NiF₃ in C2/c, #15 was studied in r2SCAN+U, where its maximum atomic magnetic moment μ_max equals 1.00 μB, its saturation magnetization equals 0.27 T and its magnitude of the spin polarisation of the Fermi-level density of states equals 100 %.

NiOs2O6 in P42/mnm was studied in DFT-r2SCAN, where its maximum atomic magnetic moment μ_max equals 1.47 μB, its saturation magnetization equals 0.00 T and its energy gain of the FM state over the most stable alternative spin configuration equals -14 meV per magnetic atom.

Mn₆MoReN₈ in F-43m, #216 was studied in DFT-r2SCAN, where its maximum atomic magnetic moment μ_max equals 3.55 μB, its saturation magnetization equals 0.00 T, its magnitude of the spin polarisation of the Fermi-level density of states equals 0.00 % and its energy gain of the FM state over the most stable alternative spin configuration equals -346 meV per magnetic atom.

Within DFT-r2SCAN, Mn₄Ni₂As in P4/mmm, #123 is found to have a maximum atomic magnetic moment μ_max of 3.83 μB, a saturation magnetization of 0.00 T, a magnitude of the spin polarisation of the Fermi-level density of states of 0.00 % and an energy gain of the FM state over the most stable alternative spin configuration of -19 meV per magnetic atom.

Co2GaF7 in P63/mmc was studied in r2SCAN+U, where its maximum atomic magnetic moment μ_max equals 2.56 μB, its saturation magnetization equals 0.00 T and its energy gain of the FM state over the most stable alternative spin configuration equals -7 meV per magnetic atom.

Within DFT-r2SCAN, Ba₂CaRuSb₃ in Pmmm, #47 is found to have a maximum atomic magnetic moment μ_max of 0.51 μB, a saturation magnetization of 0.00 T, a magnitude of the spin polarisation of the Fermi-level density of states of 0.00 % and an energy gain of the FM state over the most stable alternative spin configuration of -11 meV per magnetic atom.

Within DFT-r2SCAN, BaMn₂SbP in I4mm, #107 is found to have a maximum atomic magnetic moment μ_max of 3.87 μB, a saturation magnetization of 0.00 T and an energy gain of the FM state over the most stable alternative spin configuration of -392 meV per magnetic atom.

Within DFT-r2SCAN, NaMnC in P4/nmm, #129 is found to have a maximum atomic magnetic moment μ_max of 2.67 μB, a saturation magnetization of 0.00 T, a magnitude of the spin polarisation of the Fermi-level density of states of 0.00 % and an energy gain of the FM state over the most stable alternative spin configuration of -110 meV per magnetic atom.

ZnFeSe2 in P-1 was studied in r2SCAN+rVV10, where its maximum atomic magnetic moment μ_max equals 3.22 μB, its saturation magnetization equals 0.00 T and its energy gain of the FM state over the most stable alternative spin configuration equals -184.1 meV per magnetic atom.

Within DFT-r2SCAN, ScRuMoO6 in P-421m (remark: the magnetic order is undecided) is found to have a maximum atomic magnetic moment μ_max of 1.00 μB, a saturation magnetization of 0.05 T and a magnitude of the spin polarisation of the Fermi-level density of states of 30 %.

Al₂IrO₅ in P2₁/c, #14 was studied in DFT-r2SCAN (remark: the magnetic order is undecided), where its maximum atomic magnetic moment μ_max equals 0.13 μB, its saturation magnetization equals 0.03 T, its magnitude of the spin polarisation of the Fermi-level density of states equals 3 % and its energy gain of the FM state over the most stable alternative spin configuration equals 0.0 meV per magnetic atom.

BaMn3FeF11 in P63 was studied in PBE0, where its maximum atomic magnetic moment μ_max equals 4.27 μB, its saturation magnetization equals 0.51 T and its energy gain of the FM state over the most stable alternative spin configuration equals -32 meV per magnetic atom.

Within r2SCAN+U, Ga₂CrO₅ in P-1, #2 (remark: the magnetic order is undecided) is found to have a maximum atomic magnetic moment μ_max of 1.74 μB, a saturation magnetization of 0.27 T and an energy gain of the FM state over the most stable alternative spin configuration of 0.0 meV per magnetic atom.

Within DFT-r2SCAN, YRuSiO₆ in P-31c, #163 is found to have a maximum atomic magnetic moment μ_max of 1.55 μB, a saturation magnetization of 0.00 T and an energy gain of the FM state over the most stable alternative spin configuration of -25 meV per magnetic atom.

NaTcO(AsO₄) in C2/c, #15 was studied in DFT-r2SCAN, where its maximum atomic magnetic moment μ_max equals 1.64 μB and its saturation magnetization equals 0.36 T.

Within r2SCAN+U, SrLaMnRhO₆ in R3, #146 is found to have a maximum atomic magnetic moment μ_max of 2.75 μB, a saturation magnetization of 0.30 T and an energy gain of the FM state over the most stable alternative spin configuration of 17 meV per magnetic atom.